Computed values

Within LC-ωPBE-D3(BJ)/SMD//B3LYP-D4, the aqueous cleavage of the Si-O bond of Si(OH)F2-OH by HF2⁻ with NH4⁺ (3 further explicit waters, etchant at 1 mol/L, its parts already together, associative path) (remark: this method missed its lab check; in ωB97M-V/SMD it lies below a neighboring minimum, so is no barrier from that side) is found to have a Gibbs free energy of the second transition state (H transfer) relative to the separated reactants at 25 °C of 5.1 kJ/mol. the aqueous cleavage of the Si-O bond of Si(OH)2-O in the ring Si(OH)2O(SiH2O)4 (a cluster model of SiO2) by HF with HCl (3 more waters included explicitly, 1 mol dm⁻³ etchant with its components already associated, proceeds associatively) was studied in ωB97M-V/SMD//B3LYP-D4 (remark: this method missed its lab check; in ωB97M-V/SMD it lies below a neighboring minimum, so is no barrier from that side), where its Gibbs free energy of the second transition state (H transfer) relative to the separated reactants at 25 °C equals 36.5 kJ/mol. the aqueous cleavage of the Si-O bond of Si(C(CH3)3)(OH)2-OSiH3 (a cluster model of a low-k film or a silane's monolayer) by acid hydrolysis with H3O⁺ (3 additional explicit water molecules, 1 M etchant, associative mechanism) was studied in LC-ωPBE-D3(BJ)/SMD//B3LYP-D4 (remark: this method missed its lab check; in ωB97M-V/SMD it lies below a neighboring minimum, so is no barrier from that side; probably too high, as the hydronium must stay beside the bond), where its ΔG_TS2 relative to the free reactants (Si-O breaking, T = 25 °C) equals 100.4 kJ/mol. Within ωB97M-V/C-PCM//B3LYP-D4, the aqueous etch step in which HF2⁻ breaks the Si-O bond of the Al-silicate cluster SiF3-OAl(OH)2(H2O) (3 additional explicit water molecules, 1 M etchant, associative mechanism) (remark: this method missed its lab check; in ωB97M-V/SMD it lies below a neighboring minimum, so is no barrier from that side; includes the metal's uptake of water; the metal may hold too few waters; forms with a further bridge, which can be much lower, were left out) is found to have a Gibbs free energy of TS2 (2 H transfers) relative to the separated reactants at 25 °C of -34.9 kJ/mol. aqueous-phase Si-H bond rupture in the silicon model Si(SiH3)F2-H by H3O⁺-driven acid hydrolysis (3 additional explicit water molecules, 1 M etchant, associative mechanism) was studied in ωB97M-V/SMD//B3LYP-D4 (remark: this method missed its lab check; in ωB97M-V/SMD it lies below a neighboring minimum, so is no barrier from that side; probably too high, as the hydronium must stay beside the bond), where its Gibbs free energy of the second transition state (H transfer) relative to the separated reactants at 25 °C equals 64.6 kJ/mol. Within PBE0-D3(BJ)/SMD//B3LYP-D4, the aqueous cleavage of the Hf-O bond of Hf(OH)3-OZr(OH)3 (a cluster model of doped or mixed HfO2) by HCl (microsolvated by 3 additional H2O, c(preassociated etchant) = 1 mol/L, entering ligand first adds to the metal center) (remark: this method missed its lab check; includes the metal's uptake of water; the metal may hold too few waters; forms with a further bridge, which can be much lower, were left out) is found to have a ΔG_TS2 relative to the free reactants (Hf-O breaking, T = 25 °C) of -51.7 kJ/mol. the aqueous oxidation of the Si-Sb bond of SiH2(OH)-SbH2 (a cluster model of antimony-doped silicon) by H2O2 with F⁻ (3 extra explicit H2O, preassociated etchant at 1 mol/L, multistep oxidation) was studied in r²SCAN-D4/SMD//B3LYP-D4 (remark: this method missed its lab check; the vibrations don't confirm a saddle), where its ΔG_TS2 relative to the free reactants (Si-Sb breaking, T = 25 °C) equals 56.6 kJ/mol. Within ωB97M-V/SMD//B3LYP-D4, Si-O bond breaking by F⁻(aq) in SiO2 modeled as a SiF3-OSi(OH)3 cluster (no further explicit waters, etchant at 1 mol/L, associative path) (remark: this method missed its lab check; no saddle was found, so a constrained structure stands in for it; in ωB97M-V/SMD it lies below a neighboring minimum, so is no barrier from that side; with so few waters the separated reactants lie too high, so the etchant seems too reactive) is found to have a ΔG_TS2 relative to the free reactants (Si-O breaking, T = 25 °C) of 25.2 kJ/mol. H2O, assisted by NH3, cleaving the Si-Si bond of SiHF-Si in water on an edge of a ten-atom silicon cluster capped with H modelling a (100) surface (3 additional explicit water molecules, 1 M etchant, associative mechanism) was studied in r²SCAN-D4/SMD//B3LYP-D4 (remark: this method missed its lab check; no saddle was found, so a constrained structure stands in for it), where its G_rel of the second TS (Si–Si bond rupture, 25 °C, zero at the isolated reactants) equals 25.9 kJ/mol. aqueous Si–N hydrolysis of the Si(OH)3-NHSiH3 cluster model of SiN_x with water as the attacking species (1 further explicit water, in pure water, associative path) was studied in PBE0-D3(BJ)/SMD//B3LYP-D4 (remark: this method missed its lab check; in ωB97M-V/SMD it lies below a neighboring minimum, so is no barrier from that side), where its ΔG_TS2 relative to the free reactants (Si-N breaking, T = 25 °C) equals 31.0 kJ/mol. Within r²SCAN-D4/SMD//B3LYP-D4, the aqueous cleavage of the Si-P bond of SiH2(OH)-PH2 (a cluster model of phosphorus-doped silicon) by acid hydrolysis with H3O⁺ (with 3 extra water molecules treated explicitly, 1 mol L⁻¹ etchant, direct pathway involving no adduct) (remark: this method missed its lab check; no saddle was found, so a constrained structure stands in for it; probably too high, as the hydronium must stay beside the bond) is found to have a Gibbs energy of the second transition state relative to the separated reactants (Si-O forms, Si-P breaks and H transfer, 25 °C) of 59.1 kJ/mol. water attack facilitated by NH3(aq) on the SiN_x model cluster Si(NHSiH3)(NH2)2-NHSiH3 with rupture of the Si–N bond (3 additional explicit water molecules, 1 M etchant, associative mechanism) was studied in LC-ωPBE-D3(BJ)/SMD//B3LYP-D4 (remark: this method missed its lab check; in ωB97M-V/SMD it lies below a neighboring minimum, so is no barrier from that side), where its Gibbs free energy of TS2 (2 H transfers) relative to the separated reactants at 25 °C equals 54.4 kJ/mol and its Gibbs free energy of the fourth transition state (Si-N bond cleavage) relative to the separated reactants at 25 °C equals 31.0 kJ/mol. the cleavage of the Si–O bond in Si(OH)F2-OH by aqueous HF (3 additional explicit water molecules, 1 M etchant, associative mechanism) was studied in ωB97M-V/SMD//B3LYP-D4 (remark: this method missed its lab check; in ωB97M-V/SMD it lies below a neighboring minimum, so is no barrier from that side), where its Gibbs free energy of the second transition state (H transfer) relative to the separated reactants at 25 °C equals 10.4 kJ/mol. Within ωB97M-V/C-PCM//B3LYP-D4, aqueous hydrolysis of the Si-O bond joining Si(CH2Cl)(CH3)2 and OSiH3 in a silylated-oxide or low-k-film cluster model, with water as the only reagent (associative pathway in pure water, 3 extra explicit H2O) (remark: this method missed its lab check; in ωB97M-V/SMD it lies below a neighboring minimum, so is no barrier from that side) is found to have a Gibbs free energy of the second transition state (H transfer) relative to the separated reactants at 25 °C of 129.5 kJ/mol. Within r²SCAN-D4/SMD//B3LYP-D4, the aqueous cleavage of the Si-O bond of Si(OH)2-O in the ring Si(OH)2O(Si(OH)2O) (a cluster model of strained SiO2) by water (helped by H3PO4) (3 additional explicit water molecules, 1 M etchant, associative mechanism) (remark: this method missed its lab check) is found to have a Gibbs free energy of the second transition state (H transfer) relative to the separated reactants at 25 °C of 3.2 kJ/mol and a ΔG(IM2) relative to isolated reactants (adduct, T = 25 °C) of 6.8 kJ/mol. the aqueous cleavage of the Si-O bond of Si(OH)2-O in the ring Si(OH)2O(Si(OH)2O) (a cluster model of strained SiO2) by HF with H3O⁺ (3 more waters included explicitly, 1 mol dm⁻³ etchant with its components already associated, proceeds associatively) was studied in ωB97M-V/SMD//B3LYP-D4 (remark: this method missed its lab check; no saddle was found, so a constrained structure stands in for it; in ωB97M-V/SMD it lies below a neighboring minimum, so is no barrier from that side), where its ΔG_TS2 relative to the free reactants (Si-O breaking, T = 25 °C) equals -13.4 kJ/mol. the aqueous cleavage of the Si-C bond of Si(OH)-CH2 at a corner of the cage Si4(CH2)6, whose other corners bear H (a cluster model of SiC) by acid hydrolysis with H3O⁺ (dissociative mechanism, 3 additional explicit waters, etchant concentration 1 mol/L) was studied in ωB97M-V/SMD//B3LYP-D4 (remark: this method missed its lab check; no saddle was found, so a constrained structure stands in for it; probably too high, as the hydronium must stay beside the bond), where its Gibbs energy at 25 °C of the second transition state, where the silicon–oxygen bond forms, referenced to infinitely separated reactants equals 81.4 kJ/mol. Within PBE0-D3(BJ)/SMD//B3LYP-D4, the aqueous Al–Sb oxidation reaction between H2O2 and the Al(OH)2(H2O)–SbH2 molecular cluster model of AlSb (1 M etchant, +3 explicit H2O, multi-step oxidation) (remark: this method missed its lab check; includes the metal's uptake of water; the metal may hold too few waters) is found to have a Gibbs free energy of the second transition state (H transfer) relative to the separated reactants at 25 °C of 15.0 kJ/mol and a ΔG_TS3 (relative to separated reactants, Sb-O formation, Al-Sb cleavage, O-O cleavage, H transfer, T = 25 °C) of 21.9 kJ/mol. the aqueous cleavage of the Si-O bond of Si(CH3)2-O in the ring Si(CH3)2O(SiH2O) (a cluster model of a low-k organosilicate) by H3PO4 (3 additional explicit water molecules, 1 M etchant, associative mechanism) was studied in ωB97M-V/C-PCM//B3LYP-D4 (remark: this method missed its lab check; in ωB97M-V/SMD it lies below a neighboring minimum, so is no barrier from that side), where its Gibbs free energy of TS2 (2 H transfers) relative to the separated reactants at 25 °C equals 47.8 kJ/mol. H2O2-mediated Ta–O bond scission in the Ta2O5 model cluster TaO(OH)2-OTaO(OH)2 in water without cleavage of the etchant's O–O bond (microsolvated by 3 extra waters, 1 mol/L etchant, metal binds the entering ligand first) was studied in LC-ωPBE-D3(BJ)/SMD//B3LYP-D4 (remark: this method missed its lab check; in ωB97M-V/SMD it lies below a neighboring minimum, so is no barrier from that side; includes the metal's uptake of water; the metal may hold too few waters; forms with a further bridge, which can be much lower, were left out), where its Gibbs free energy of the second transition state (H transfer) relative to the separated reactants at 25 °C equals -94.4 kJ/mol. Within LC-ωPBE-D3(BJ)/SMD//B3LYP-D4, the aqueous cleavage of the B-O bond of B(OH)2-OSi(OH)3 (a cluster model of borosilicate glass) by acid hydrolysis with H3O⁺ (4 further explicit waters, etchant at 1 mol/L, associative path) (remark: this method missed its lab check; in ωB97M-V/SMD it lies below a neighboring minimum, so is no barrier from that side; probably too high, as the hydronium must stay beside the bond) is found to have a Gibbs free energy of the second transition state (H transfer) relative to the separated reactants at 25 °C of 60.1 kJ/mol.